- MoSTe3W (P3m1, #156), point defect In_Mo, substitution level 1/4: rev-vdW-DF2 (remark: doubtful: the moment doesn't fit the electron count, so bands are partly filled on this k-mesh) computed gap between filled and empty levels 0.000 eV
- Br2Cl3Cs5 (Cmmm, #65), neutral point defect V_Cs (site 2 of 3), 30-atom simulation cell: DFT (PBEsol) (remark: doubtful: the moment doesn't fit the electron count, so bands are partly filled on this k-mesh) net spin moment of the cell 0.527 μB, largest spin moment on one atom 0.122 μB
- PbSeSnTe (R3m, #160), (11-20) surface plane, d_slab = 4.4 Å: DFT (PBE) (remark: doubtful: it includes the strain energy of another functional's geometry) surface energy 0.16 J/m2
- α-silicon nitride, point defect Ga_Si (site 1 of 2), substitution level 1/12: revPBE (remark: doubtful) net spin moment of the cell 0.500 μB, largest spin moment on one atom 0.055 μB
- MoS2Se2Ti (P3m1, #156), neutral point defect V_S (next to 3 Ti), 24 atoms per supercell, pure elements as reference: DFT-LDA (remark: doubtful: it includes the strain energy of another functional's geometry) formation energy 2.25 eV
- w-boron nitride (P63mc, #186), (11-20) surface plane, d_slab = 5.1 Å: revPBE (remark: doubtful: it includes the strain energy of another functional's geometry) surface energy 1.92 J/m2
- CdMgO4Zn2 (Cm, #8), (010) surface plane, d_slab = 6.6 Å: DFT (PBEsol) surface energy 0.99 J/m2
- Sr2ZrRuO6 (P4/mmm): WC magnetic moment 0.14 μB/atom
- CuSnO2 (P4mm), sheet, 4 layers: rev-vdW-DF2 mean distance to the nearest neighbour 2.023 Å, height between the outermost atoms 14.88 Å, mean spacing of the layers 4.437 Å
- Hg2O4Si (Fddd, #70): PBE+D3(BJ) lattice constant a 6.531 Å, lattice constant b 10.85 Å, lattice constant c 11.39 Å
- TaNI (P3m1), sheet, 1 layer: vdW-DF-cx cleavage energy 0.47 J/m2
- baddeleyite-type TiO2 (P21/c), (001) surface, 4.9 Å film: LDA+U (remark: doubtful: the cells may differ in a second way, such as a distortion that only some of them made, so their differences needn't come from the stated change) electron affinity 4.58 eV [measured: TiO2 (phase not stated): electron affinity 4 eV]
- Al3GaO8Zn2 (R-3m, #166), point defect In_Zn, substitution level 1/4: DFT (PBEsol) lattice constant a 5.811 Å, lattice constant c 14.49 Å, mean distance from the doped site to its 4 nearest neighbours 2.085 Å, change in volume per atom 3.907 %
- CaGa2 (P63/mmc), (11-20) surface, 9.0 Å film: DFT (PBE) surface energy 0.97 J/m2
- Hg5SSe4 (R3m, #160), (11-20) surface plane, d_slab = 8.6 Å: DFT-LDA ionization potential 5.50 eV
- Au2LaSi2 (I4/mmm, #139), point defect Ag_Au, substitution level 1/10: DFT (PBE) lattice constant a 4.383 Å, lattice constant c 10.32 Å, mean distance from the doped site to its 4 nearest neighbours 2.631 Å, change in volume per atom 0.019 %